Q: What does ωB97M-V//ωB97X-D3(BJ) give for the gas-phase dissociation MgCp(SMe)⁻ → MgCp + SMe⁻ (remark: not checked against measurements)?
A: The ΔE of dissociation at 0 K is 1.71 eV.

Task: estimate the ωB97M-V//ωB97X-D3(BJ) result for the gas-phase dissociation ZnEt(NHtBu)⁺ → ZnEt⁺ + NHtBu (remark: not checked against measurements).
Answer: ΔE of dissociation at 0 K 2.71 eV

Q: What does ωB97M-V//ωB97X-D3(BJ) give for the gas-phase dissociation SiI(OMe)3⁺ → SiI(OMe)2 + OCH3⁺ (rearranged) (remark: not checked against measurements)?
A: The ΔE of dissociation at 0 K is 3.38 eV.

Task: estimate the ωB97M-V//ωB97X-D3(BJ) result for the gas-phase dissociation Cu(acac)(PH3)⁺ → Cu(PH3)⁺ + acac (acac: acetylacetonato) (remark: not checked against measurements; the double hybrid and the other functionals disagree).
Answer: ΔE of dissociation at 0 K 2.83 eV

Q: What does ωB97M-V//ωB97X-D3(BJ) give for the gas-phase dissociation Sb(iPr)Cl2⁺ → Sb(iPr)Cl + Cl⁺ (remark: not checked against measurements)?
A: The ΔE of dissociation at 0 K is 7.72 eV.

Task: estimate the ωB97M-V//ωB97X-D3(BJ) result for the gas-phase reaction SiH2⁻ → SiH + H⁻ (remark: not checked against measurements).
Answer: ΔE of dissociation at 0 K 3.49 eV

Q: What does ωB97M-V//ωB97X-D3(BJ) give for the dissociation of gaseous Ge(OH)2⁻ into Ge(OH)⁻ and OH (remark: not checked against measurements)?
A: The ΔE of dissociation at 0 K is 4.02 eV.

Q: What does ωB97M-V//ωB97X-D3(BJ) give for the InHF⁻ + H dissociation channel of isolated InH2F⁻ (remark: not checked against measurements)?
A: The ΔE of dissociation at 0 K is 1.82 eV.